1. ilmenite-type manganese metastannate (space group R-3): r2SCAN+U net spin moment 0.0 μB per atom